Calculated properties

CO2 (P6222), at 6 GPa / PBEsol (remark: doubtful) / hole mass (harmonic mean over directions) 1.650 m_e
trimagnesium diphosphide (P-3m1, #164) / LDA / hole mass (harmonic mean over directions) 0.290 m_e
ordered Hf0.5Zr0.5O2 (Pc, #7), uniaxial [010] strain of +1.6% / PBEsol / hole mass (harmonic mean over directions) 2.073 m_e / energy relative to the unstrained cell 2.617 meV/atom / uniaxial stress, positive in tension 4.865 GPa
PbTiBa2O6 (Fm-3m, #225) / PBE / hole mass (harmonic mean over directions) 1.163 m_e
chalcopyrite zinc germanium diphosphide, (001)-plane biaxial strain: -3% / AM05 / hole mass (harmonic mean over directions) 0.200 m_e; vs experiment: unstrained ZnGeP2 (I-42d): hole mass 0.5 m_e (260 to 430 K, transport)
ordered In0.8Al0.2N (C2/m, #12) / PBE+D3 (remark: doubtful) / hole mass (harmonic mean over directions) 0.507 m_e
SnSi5C6 (C2, #5), (100)-plane biaxial strain: +2.4% / GFN1-xTB (tight binding) / hole mass (harmonic mean over directions) 0.827 m_e / energy relative to the unstrained cell 17.29 meV/atom / mean in-plane stress, positive in tension 9.674 GPa
ordered Zr0.25Ti0.75O2 (C222, #21), (100)-plane biaxial strain: -2.4% / PBEsol (remark: doubtful) / hole mass (harmonic mean over directions) 2.000 m_e
Sn6Pb2SSe5Te2 (Pm) / r²SCAN / hole mass (harmonic mean over directions) 0.711 m_e
ordered In0.5GaAl0.5O3 (Cm, #8) / PW91 / hole mass (harmonic mean over directions) 5.525 m_e
PtSr2SO6 (C2/m, #12) / PBEsol (remark: doubtful) / hole mass (harmonic mean over directions) 2.898 m_e
aluminium antimonide, (111)-plane biaxial strain: +2.4% / PBEsol / hole mass (harmonic mean over directions) 0.161 m_e / energy relative to the unstrained cell 11.52 meV/atom / mean in-plane stress, positive in tension 2.565 GPa; vs experiment: unstrained AlSb (F-43m): hole mass 0.4 m_e (mean value)
SnGe2N4 (Pm), -1.5% uniaxial strain along [100] / PBE (remark: doubtful) / hole mass (harmonic mean over directions) 2.275 m_e
RbCsTeI6 (F-43m, #216), +4.5% axial strain along [001] at fixed cross-section / SCAN (remark: doubtful) / hole mass (harmonic mean over directions) 0.783 m_e
Zr5SiN8 (I-4, #82) / mBJ (remark: doubtful) / hole mass (harmonic mean over directions) 1.797 m_e
Bi2InScO6 (R3, #146), +4.5% shear, axes [0001] and [11-20] / PBE (remark: doubtful) / hole mass (harmonic mean over directions) 4.158 m_e
BiAu2S3 (P2_1/c, #14) / PBE / hole mass (harmonic mean over directions) 0.789 m_e
defect chalcopyrite cadmium selenogallate, (001)-plane biaxial strain: -1.5%, cell clamped out of plane / PBE / hole mass (harmonic mean over directions) 0.293 m_e / energy relative to the unstrained cell 3.076 meV/atom / mean in-plane stress, positive in tension -1.085 GPa
GaScMgO4 (R3m, #160), (0001)-plane biaxial strain: +1.5% / r²SCAN / hole mass (harmonic mean over directions) 1.415 m_e / energy relative to the unstrained cell 4.388 meV/atom / mean in-plane stress, positive in tension 4.199 GPa
InGa5P3As3 (Pm), -3% uniaxial strain along [100] / PBEsol / hole mass (harmonic mean over directions) 0.144 m_e / energy relative to the unstrained cell 7.328 meV/atom / uniaxial stress, positive in tension -3.438 GPa
YSc2InN4 (I-4m2) / PBEsol / hole mass (harmonic mean over directions) 0.396 m_e
InAl2GaPAs3 (Pm), +1.5% biaxial strain in the (001) plane / PBE (remark: doubtful) / hole mass (harmonic mean over directions) 0.131 m_e
ordered Si2.5Ge0.5N4 (Cc, #9), uniaxial [100] strain of -1.6% / PBEsol / hole mass (harmonic mean over directions) 1.435 m_e / energy relative to the unstrained cell 2.735 meV/atom / uniaxial stress, positive in tension -4.940 GPa
InAlO3 (Cm) / PBEsol (remark: doubtful) / hole mass (harmonic mean over directions) 3.323 m_e